DFT results

Q: What does DFT-r2SCAN give for orthorhombic perovskite HoGaO3?
A: The formation enthalpy is -3.04 eV per atom.